Task: estimate the r2SCAN+rVV10 result for P-6m2 NbN(10-11) on Fm-3m Cu(111), coincidence cell 2.
Answer: work of separation 3.36 J/m², shortest distance across 2.57 Å and contact potential -1.20 eV

Q: What does r2SCAN+rVV10 give for P-3m1 MgBe2N2(0001) on I-42d CuGaSe2(103)?
A: The work of separation is 0.497 J/m², the shortest distance across is 1.99 Å and the interface dipole is -0.662 eV.

Q: What does r2SCAN with HSE06 band edges give for a Sc contact on BeTe(110) (remark: this method failed a lab check: a barrier's change between two contacts on one III–V crystal; this method failed a lab check: a barrier's change between two nitrides or other such compounds on Si or Ge)?
A: The electron barrier is 1.17 eV and the hole barrier is 1.24 eV.

Q: What does r2SCAN+rVV10 with HSE06 band edges give for the Cmcm HfGe2(021)/R-3m NaTmS2(10-14) interface (remark: this method failed a lab check: a barrier's change between two metals on one substrate; 4f levels left out)?
A: The electron barrier is 1.38 eV and the hole barrier is 1.79 eV.

Task: estimate the r2SCAN+rVV10 with HSE06 band edges result for the Fm-3m Al(110)/Fm-3m Rb2Se(110) interface, coincidence cell 3 (remark: this method failed a lab check: a barrier's change between two metals on one substrate).
Answer: electron barrier 0.541 eV and hole barrier 2.09 eV

Task: estimate the r2SCAN result for amorphous HfO2 covered by Nb3Ba (remark: a learned potential made the glass; this method failed a lab check: effective work function on HfO₂).
Answer: effective work function 3.27 eV

Q: What does r2SCAN+rVV10 with HSE06 band edges give for F-43m AlSb(111)B deposited on P6_3/mmc MoS2(0001)?
A: The valence offset (film less substrate) is 0.243 eV and the conduction offset (film less substrate) is 0.351 eV.

Q: What does r2SCAN+rVV10 with HSE06 band edges give for P-3m1 AgScSe2(0001) deposited on R-3m RbTbS2(0001) (remark: 4f levels left out)?
A: The valence offset (film less substrate) is 1.36 eV and the conduction offset (film less substrate) is -0.416 eV.

Task: estimate the r2SCAN+rVV10 result for P-3m1 HfSe2(0001) on P2_1/c Ag2SiS3(10-1).
Answer: work of separation 0.221 J/m², shortest distance across 2.75 Å and interface dipole -0.341 eV

Q: What does r2SCAN+rVV10 with HSE06 band edges give for the Pm-3m CuAu3(110)/Ia-3 La2O3(110) interface (remark: this method failed a lab check: a barrier's change between two metals on one substrate)?
A: The electron barrier is 1.89 eV and the hole barrier is 3.02 eV.

Task: estimate the r2SCAN+rVV10 result for P-421c Pd4Se(001) on Fm-3m NaCl(100) (remark: this method failed a lab check: work of separation).
Answer: work of separation 0.648 J/m²

Q: What does r2SCAN+rVV10 give for P6/mmm LaCu2(10-11) on Fm-3m CsF(100) (remark: this method failed a lab check: work of separation)?
A: The work of separation is 0.560 J/m².

Q: What does r2SCAN+rVV10 give for Fm-3m NiSi2(110) on Pnnm CaBr2(110)?
A: The shortest distance across is 2.66 Å and the interface dipole is 0.202 eV.

Task: estimate the r2SCAN+rVV10 result for I4/mmm In(101) on P4_2/mnm CoGa3(111).
Answer: work of separation 1.53 J/m², shortest distance across 2.69 Å and contact potential -0.610 eV

Q: What does r2SCAN give for a NiSi contact on InAlAs2(110)?
A: The interface energy is 1.10 J/m².

Q: What does dielectric-dependent PBE0 give for amorphous Si0.5Y0.5O1.5N0.17/4H-SiC (remark: a learned potential made the glass)?
A: The calculated insulator gap is 6.51 eV.

Q: What does a dielectric-dependent hybrid + SOC give for LaScO3/Ba0.5Sr0.5TiO3 on NdScO3(001)?
A: The hole barrier from the first layer into the second is -0.377 eV, the calculated first layer's gap is 6.18 eV and the calculated second layer's gap is 3.18 eV.

Task: estimate the r2SCAN+rVV10 result for Fm-3m Co2MnGe(110) on Fm-3m Au(110).
Answer: work of separation 2.91 J/m², shortest distance across 2.60 Å and contact potential -0.364 eV

Task: estimate the r2SCAN+rVV10 with HSE06 band edges result for the I4/mmm TiAl3(101)/P-4m2 HgCdTe2(001) [zincblende (100)] interface (remark: this method failed a lab check: a barrier's change between two metals on one substrate).
Answer: electron barrier -0.287 eV and hole barrier 0.719 eV

Q: What does r2SCAN+rVV10 give for I-42m Cu2CdSiTe4(001) on I-42m Cu2HgSiTe4(001)?
A: The work of separation is 0.902 J/m², the shortest distance across is 2.56 Å and the interface dipole is -0.00620 eV.

Q: What does r2SCAN+rVV10 give for Au(111) on HfSiO4(101) (zircon structure) (remark: this method failed a lab check: a work of adhesion's change between two substrates)?
A: The work of separation is 0.940 J/m², the work of adhesion (at most twice the metal's surface energy) is 0.938 J/m² and the contact angle is 104 degrees.

Task: estimate the r2SCAN+rVV10 result for Sb(0001) on SrO-ended SrTiO3(001) (cubic perovskite structure) (remark: this method failed a lab check: a work of adhesion's change between two substrates).
Answer: work of separation 0.360 J/m² and work of adhesion (at most twice the metal's surface energy) 0.364 J/m²

Task: estimate the r2SCAN+rVV10 result for P2_1/c PrCuS2(001) on I-42d CuInS2(101).
Answer: work of separation 0.890 J/m², shortest distance across 2.22 Å and interface dipole -0.207 eV

Task: estimate the r2SCAN+rVV10 result for Pmmn Cu3Sn(100) on R-3c InBO3(10-11) (remark: this method failed a lab check: work of separation).
Answer: work of separation 0.860 J/m²

Q: What does r2SCAN+rVV10 give for Im-3m W(100) on R-3c AlF3(01-12)?
A: The shortest distance across is 2.05 Å and the interface dipole is -1.66 eV.

Task: estimate the r2SCAN+rVV10 with HSE06 band edges result for Fm-3m CaF2(110) deposited on P-43m Cu3VS4(110).
Answer: valence offset (film less substrate) -4.75 eV and conduction offset (film less substrate) 2.74 eV

Task: estimate the r2SCAN+rVV10 result for P-6m2 WN(10-10) on Pbam PbZrO3(001).
Answer: shortest distance across 2.08 Å and interface dipole 2.41 eV

Task: estimate the r2SCAN+rVV10 result for P4/mmm BaNb4O6(001) on F-43m ZnSe(100), coincidence cell 2.
Answer: shortest distance across 1.94 Å and interface dipole -1.89 eV

Q: What does r2SCAN with hybrid band edges give for amorphous Ca0.9Al0.1O1.05/GaN (remark: a learned potential made the glass)?
A: The hole barrier is 0.879 eV.

Task: estimate the r2SCAN+rVV10 result for Pm-3m ScAl3(110) on R-3m RbDyS2(10-14).
Answer: shortest distance across 2.40 Å and interface dipole 1.08 eV

Task: estimate the r2SCAN+rVV10 with HSE06 band edges result for I4_1/a BaWO4(101) deposited on Cmc2_1 Si2N2O(110).
Answer: valence offset (film less substrate) -0.907 eV and conduction offset (film less substrate) -1.34 eV

Task: estimate the r2SCAN+rVV10 result for Pnma GeSe(001) on Cmcm La3TaO7(001).
Answer: shortest distance across 1.91 Å